compound; case; theory; remark; result
clean ruthenium (0001) surface; "reaction HfCl4 → HfCl3* + Cl* at a full inhibitor layer of hexafluoroacetylacetone (enol) (bound by Hhfac → C5HO2F6* + ½ H2; 2.5 per nm²), less one molecule per cell,, 1.57 nm² cell"; rev-vdW-DF2//r²SCAN+rVV10; not checked against measurements; "transition-state energy referenced to the reactants at infinite separation -2.05 eV; activation barrier relative to the adsorbed state 0.38 eV; ΔE_TS = E_TS(with inhibitor) − E_TS(without inhibitor), best site on each surface 0.28 eV; final-state energy with products adsorbed, relative to reactants at infinite separation -2.37 eV"
clean tungsten (110) surface; "reaction [CH2O]* + Ru(EtCp)2 → EtCp* + [CH2O]Ru(EtCp)* (Ru(EtCp)2 = bis(ethylcyclopentadienyl)ruthenium) at a full inhibitor layer of trimethoxy(propyl)silane (bound by Si(nPr)(OMe)3 → SiC5H13O2* + CH2O* + ½ H2; 2.0 per nm²), 1.48 nm² cell"; rev-vdW-DF2//r²SCAN+rVV10; "not checked against measurements; from a constrained structure, not a true saddle"; "transition-state energy referenced to the reactants at infinite separation 4.90 eV; activation barrier relative to the adsorbed state 5.82 eV"
amorphous Si3N4 with 4.3 NH2 and 4.3 NH per nm²; reaction N-H* + MoOF4 → N-MoF4(OH)*, 1.16 nm² cell; rev-vdW-DF2//r²SCAN+rVV10; "r2SCAN+rVV10 missed its lab check on barriers; a higher saddle may lie on the way; its edge-sharing tetrahedra may be unusually reactive; one patch of a glass that a learned potential made; the saddle may be that of another motion; the slab has a lower form"; transition-state energy referenced to the reactants at infinite separation -0.10 eV
methylated amorphous SiO2 (a model of SiOCH), with 2.8 Si-CH3 and 1.4 OH per nm²; "reaction [C2H3O2]* + CoCp2 → C5H5* + [C2H3O2]Co(C5H5) (CoCp2 = bis(cyclopentadienyl)cobalt) at a full inhibitor layer of acetic acid (bound by AcOH + OH* → C2H3O2* + H2O; 0.7 per nm²), 1.45 nm² cell"; r²SCAN+rVV10; "not checked against measurements; a higher saddle may lie on the way; from a constrained structure, not a true saddle; its electronic state is in doubt; one patch of a glass that a learned potential made; the slab may have a lower form"; "transition-state energy referenced to the reactants at infinite separation 1.94 eV; activation barrier relative to the adsorbed state 2.53 eV"
bare Mo(110); "reaction Mo(PhEt)2 → Mo(PhEt)* + PhEt* (Mo(PhEt)2 = bis(ethylbenzene)molybdenum) at a full inhibitor layer of acetylacetone (enol) (bound by Hacac → C5H7O2* + ½ H2; 3.3 per nm²), 1.54 nm² cell"; rev-vdW-DF2//r²SCAN+rVV10; "not checked against measurements; a structure isn't fully relaxed; from a constrained structure, not a true saddle; its electronic state is in doubt; the inhibitors move aside, over an unknown barrier"; "transition-state energy referenced to the reactants at infinite separation 8.38 eV; activation barrier relative to the adsorbed state 9.02 eV; ΔE_TS = E_TS(with inhibitor) − E_TS(without inhibitor), best site on each surface 11.28 eV"
amorphous HfO2 with 6.7 OH per 100 Å² of surface; "reaction O-H* + Hf(NMe2)4 → O-Hf(NMe2)3* + HNMe2 (Hf(NMe2)4 = tetrakis(dimethylamido)hafnium) at a full inhibitor layer of ethanol (bound by EtOH + OH* → C2H5O* + H2O; 5.9 per nm²), less one molecule per cell,, 1.19 nm² cell"; r²SCAN+rVV10; "not checked against measurements; an unconfirmed saddle; one patch of a glass that a learned potential made"; "transition-state energy referenced to the reactants at infinite separation 0.00 eV; activation barrier relative to the adsorbed state 0.84 eV; ΔE_TS = E_TS(with inhibitor) − E_TS(without inhibitor), best site on each surface 2.06 eV"
clean copper (111) surface; "reaction Hf(MeCp)2Me(OMe) → Hf(MeCp)2(OMe)* + Me* (Hf(MeCp)2Me(OMe) = methoxo(methyl)bis(methylcyclopentadienyl)hafnium) at a full inhibitor layer of butylphosphonic acid (bound by BuPO3H2 → PC4H10O3* + ½ H2; 5.4 per nm²), 1.48 nm² cell"; optB88-vdW//r²SCAN+rVV10; "not checked against measurements; a surface atom is drawn up, over an unknown barrier; from a constrained structure, not a true saddle; the inhibitors move aside, over an unknown barrier; the top may be a constrained point on the way into the layer"; "transition-state energy referenced to the reactants at infinite separation 2.21 eV; ΔE_TS = E_TS(with inhibitor) − E_TS(without inhibitor), best site on each surface 2.61 eV"
amorphous Al2O3 with 7.2 OH per nm²; "reaction O-[C3H9Si]* + MoO2Cl2 → O-MoOCl2(O[C3H9Si])* at a full inhibitor layer of hexamethyldisilazane (bound by SiMe3(NHSiMe3) + H* → SiC3H9* + SiC3H11N; 2.7 per nm²), 1.11 nm² cell"; r²SCAN+rVV10; "not checked against measurements; one patch of a glass that a learned potential made; the slab has a lower form"; "transition-state energy referenced to the reactants at infinite separation 0.83 eV; activation barrier relative to the adsorbed state 1.44 eV; final-state energy with products adsorbed, relative to reactants at infinite separation -0.52 eV"
bare (100) face of TiN; "reaction MoO2Cl2 → MoO2Cl* + Cl* at a full inhibitor layer of butylphosphonic acid (bound by BuPO3H2 → PC4H10O3* + ½ H2; 5.6 per nm²), less one molecule per cell,, 1.78 nm² cell"; r²SCAN+rVV10; not checked against measurements; "transition-state energy referenced to the reactants at infinite separation 0.06 eV; ΔE_TS = E_TS(with inhibitor) − E_TS(without inhibitor), best site on each surface 4.02 eV; final-state energy with products adsorbed, relative to reactants at infinite separation -0.33 eV"